Within rev-vdW-DF2//r2SCAN+rVV10, the reaction [C6H6N]* + HfCp2Me2 → Me* + [C6H6N]Hf(C5H5)2Me (HfCp2Me2 = bis(cyclopentadienyl)dimethylhafnium) at a full inhibitor layer of aniline (bound by aniline → C6H6N* + ½ H2; 5.4 per nm²) on clean (111) facet of Cu (simulation cell cross-section 1.48 nm²) (remark: not checked against measurements; a surface atom is drawn up, over an unknown barrier) is found to have a reaction energy (from the separated reactants to the adsorbed products) of -0.01 eV and a reaction energy (from the separated reactants to the separated products) of 1.33 eV.

Within transition-state theory on ωB97M-V//r2SCAN+rVV10, the reaction MoH(C5H5)2* + H2 → MoH2(C5H5)* + CpH on β-Si3N4(0001) with 6.0 OH and 6.0 NH per nm², carrying the product of O-H* + MoCp2H2 → O-MoH(C5H5)2* + H2 (1.50 nm² cell, gas at 10 Pa) (remark: not checked against measurements; the slab has a lower form; with estimated vibrations) is found to have a log10 of the rate constant of the reaction from the adsorbed state in s⁻¹ (250 °C) of -14.3.

Within rev-vdW-DF2//r2SCAN+rVV10, the reaction [C6H5N]H* + MoO2Cl2 → [C6H5N]MoO2Cl* + HCl at a full inhibitor layer of aniline (bound by aniline → C6H6N* + H*; 1.7 per nm²), less one molecule per cell, on pristine amorphous HfO₂ (simulation cell cross-section 1.19 nm²) (remark: not checked against measurements; one patch of a glass that a learned potential made; the reference layer relaxed to a lower form) is found to have a reaction energy (from the separated reactants to the separated products) of -0.60 eV.

The reaction HfCpCl3 → Hf(C5H5)Cl2* + Cl* (HfCpCl3 = trichloro(cyclopentadienyl)hafnium) at a full inhibitor layer of aniline (bound by aniline → C6H6N* + ½ H2; 2.7 per nm²) on clean (110) facet of W (1.48 nm² supercell, gas pressure 10 Pa) was studied in transition-state theory on rev-vdW-DF2//r2SCAN+rVV10 (remark: not checked against measurements; from a constrained structure, not a true saddle; the top may be a constrained point on the way into the layer; with estimated vibrations), where its Arrhenius activation energy of the reaction from the adsorbed state (250 °C) equals 0.18 eV, its log10 of the rate constant of the reaction from the adsorbed state in s⁻¹ (250 °C) equals 10.5, its log10 of the reverse rate constant in s⁻¹ (250 °C) equals 11.0 and its log10 of the forward rate per site in s⁻¹, ignoring the reverse reaction (250 °C) equals 2.1.

The reaction MoCl5 → MoCl4* + Cl* at a full inhibitor layer of phenol (bound by phenol → C6H5O* + ½ H2; 5.6 per nm²), less one molecule per cell, on clean TiN(100) (simulation cell cross-section 1.78 nm²) was studied in optB88-vdW//r2SCAN+rVV10 (remark: not checked against measurements), where its reaction energy (from the separated reactants to the adsorbed products) equals -2.82 eV.

Within ωB97M-V//r2SCAN+rVV10, the reaction Ru(dmpd)* + H2 → RuH* + Hdmpd on methylated amorphous SiO2 (a model of SiOCH), with 2.8 Si-CH3 and 1.4 OH per nm², carrying the product of O-H* + Ru(dmpd)2 → O-Ru(dmpd)* + Hdmpd (simulation cell cross-section 1.45 nm²) (remark: not checked against measurements; one patch of a glass that a learned potential made; the precursor's own reaction is doubtful; the slab may have a lower form) is found to have a reaction energy (from the separated reactants to the adsorbed products) of -0.38 eV, a reaction energy (from the separated reactants to the separated products) of 2.69 eV, a reaction energy (from the separated reactants to the separated products, with the surface annealed) of 2.24 eV and a desorption energy of the gaseous product of 3.07 eV.

Within transition-state theory on r2SCAN+rVV10, RuO4 adsorbed on a full inhibitor layer of (dimethylamino)dimethyl(octyl)silane (bound by SiMe2(nOct)(NMe2) → SiC12H28N* + ½ H2; 1.9 per nm²), less one molecule per cell, on clean (0001) facet of Ru (simulation cell cross-section 1.57 nm²) (remark: not checked against measurements; the reference layer relaxed to a lower form; with estimated vibrations) is found to have a Arrhenius activation energy of molecular desorption (250 °C) of 4.33 eV, a log10 of the prefactor of molecular desorption in s⁻¹ (250 °C) of 17.7, a log10 of the rate constant of molecular desorption in s⁻¹ (150 °C) of -33.9, a log10 of the rate constant of molecular desorption in s⁻¹ (250 °C) of -24.0 and a log10 of the rate constant of molecular desorption in s⁻¹ (350 °C) of -17.3.

The reaction [C3H4F3S]* + MoCl5 → Cl* + [C3H4F3S]MoCl4 at a full inhibitor layer of CF3C2H4SH (bound by CF3C2H4SH → C3H4SF3* + ½ H2; 5.9 per nm²) on clean (110) facet of Mo (1.54 nm² supercell, gas pressure 10 Pa) was studied in transition-state theory on rev-vdW-DF2//r2SCAN+rVV10 (remark: not checked against measurements; a structure isn't fully relaxed; from a constrained structure, not a true saddle; the final products' energy is unknown; the top may be a constrained point on the way into the layer; with estimated vibrations), where its log10 of the net rate per site in s⁻¹, ignoring competing reactions (250 °C) equals -49.5, its log10 of the net rate per site in s⁻¹, ignoring competing reactions (400 °C) equals -38.6 and its log10 of the net rate per site in s⁻¹, ignoring competing reactions (550 °C) equals -31.7.

H2 adsorbed on a full inhibitor layer of bis(dimethylamino)dimethylsilane (bound by SiMe2(NMe2)2 + H* → SiC4H12N* + C2H7N; 2.0 per nm²) on amorphous MoO₃ with 4.1 × 10¹⁴ OH/cm² (model of Mo native oxide) (simulation cell cross-section 1.46 nm²) was studied in transition-state theory on HSE06-D3(BJ)//r2SCAN+rVV10 (remark: r2SCAN+rVV10 missed its lab check on layers' densities and losses; one patch of a glass that a learned potential made), where its Arrhenius activation energy of molecular desorption (250 °C) equals 0.06 eV, its log10 of the rate constant of molecular desorption in s⁻¹ (150 °C) equals 12.5, its log10 of the rate constant of molecular desorption in s⁻¹ (250 °C) equals 12.6, its log10 of the rate constant of molecular desorption in s⁻¹ (350 °C) equals 12.7 and its log10 of the rate constant of molecular desorption in s⁻¹ (450 °C) equals 12.7.

Within transition-state theory on rev-vdW-DF2//r2SCAN+rVV10, the reaction O-H* + Ru(PhEt)(Et-chd) → O-Ru(Et-chd)(PhEt·H)* (Ru(PhEt)(Et-chd) = (1-ethyl-1,4-cyclohexadiene)(ethylbenzene)ruthenium) on amorphous InGaZnO4 with 6.9 OH per nm² (1.16 nm² cell, gas at 10 Pa) (remark: this method missed its lab check on sticking probabilities; a higher saddle may lie on the way; a lower path may exist; an unconfirmed saddle; crowded by its periodic images; from a constrained structure, not a true saddle; one patch of a glass that a learned potential made; the product can fall back, so it assumes a further step that takes 1 s; the slab has a lower form; with estimated vibrations) is found to have a log10 of the net rate per site in s⁻¹, ignoring competing reactions (150 °C) of -13.9, a log10 of the net rate per site in s⁻¹, ignoring competing reactions (250 °C) of -14.4, a log10 of the net rate per site in s⁻¹, ignoring competing reactions (350 °C) of -14.7 and a log10 of the net rate per site in s⁻¹, ignoring competing reactions (450 °C) of -14.9.